First-principles data

## 60° (1 2 0)/(-1 5 0) asymmetric grain boundary in C54-TiSi2, axis convention a < b < c
r²SCAN + Landauer transport results
remark: this method missed its lab check on pure metals' clean boundaries
specific resistance: 1.95 fΩ m²
mean electron reflection probability (incident from the (1 2 0) grain): 55.5 %
mean electron reflection probability (incident from the (-1 5 0) grain): 53.9 %
Landauer conductance per area: 0.2809 ×10¹⁵ S/m²

## layer of oxygen (15.5 atoms/nm²) sandwiched between two (110) surfaces of C11b-type WSi2, stack given from the bottom upwards, close-packed rows aligned
r²SCAN + Landauer transport results
remark: this method missed its lab check on sharp joins of pure metals; an idealized interface; sensitive to the cell, as the crystal has few channels; a lower structure may exist
specific resistance: 93.5 fΩ m²
mean electron reflection probability: 92.3 %
Landauer conductance per area: 0.009880 ×10¹⁵ S/m²

## fcc Al(111) / ≈10 Å melt-quenched a-TiN / fcc Al(111), lowest-energy of 3 small models, layers bottom-up, close-packed directions parallel, leads aligned
PBEsol + Landauer transport results
remark: the same calculation in r2SCAN missed its lab check on sharp joins of pure metals; a learned potential made the glass; the film has reacted with the leads
specific resistance: 3.50 fΩ m²
mean electron reflection probability: 83.8 %
Landauer conductance per area: 0.2396 ×10¹⁵ S/m²

## Cu substituting for Al at the asymmetric 31° grain boundary (-5 -3 4)/(-3 2 1) in θ-CuAl2, lowest arrangement found, 1.81 antisite atoms per nm²
r²SCAN + Landauer transport results
remark: this method missed its lab check on pure metals' clean boundaries
specific resistance: 1.05 fΩ m²
mean electron reflection probability (incident from the (-5 -3 4) grain): 50.5 %
mean electron reflection probability (incident from the (-3 2 1) grain): 49.0 %
Landauer conductance per area: 0.4757 ×10¹⁵ S/m²